DFT-PBEsol gives the band of the O-H stretch of OH bonded to Hf and Si (one mode per cell) at the reacting site before the step Hf-O-H* + InMe3 → Hf-O-InMe2* + CH4 (earlier: HfCl4 binds at O-H and loses Cl as HCl, then H2O replaces the grafted group's Cl with OH, releasing HCl (three times)) on α-cristobalite SiO2(101) with 4.9 single silanols per nm² (1.6 nm² cell) (remark: not checked against measurements; rough, from few k-points) an infrared intensity per cell, sum of the two in-plane polarizations of 170 km/mol.